crystal	case	method	remark	result
low-density a-InGaZnO<sub>4</sub> (ρ = 4.75 g/cm³)	O atom (neighbours Ga at 1.82 Å (which has 4 O), In at 2.12 Å (5 O), In at 2.14 Å (3 O); 3.41 Å from the defect) at an O vacancy holding one H (charge 0; as H on metal; the missing O was bonded to 2 In and 1 Ga; nearest metals Ga at 1.8 Å, In at 2.3 Å, Zn at 2.9 Å, In at 3.0 Å and Ga at 3.1 Å)	LAK on r²SCAN geometries	a learned potential made the glass; this form is never the stable one in HSE06	local s spin magnetization inside the PAW sphere 0.010 electrons; p contribution to the atom's net spin in its projector augmented-wave (PAW) sphere 0.059 electrons
amorphous In-Ga-Zn-O (In:Ga:Zn = 2:3:1)	In atom (neighbours O at 2.07, 2.08, 2.09, 2.24, 2.25 and 2.41 Å; nearest metal Ga at 3.09 Å; 7.07 Å from the defect) at an O vacancy holding one H (charge 0; as H on metal; the missing O was bonded to 1 In and 2 Ga; nearest metals Ga at 1.7 Å, In at 2.2 Å, Ga at 2.4 Å, Ga at 3.4 Å and Ga at 3.8 Å)	r²SCAN	a learned potential made the glass; this form is never the stable one in HSE06	local s spin magnetization inside the PAW sphere 0.002 electrons; p contribution to the atom's net spin in its projector augmented-wave (PAW) sphere 0.003 electrons; l = 2 spin population in the atom's PAW augmentation sphere 0.002 electrons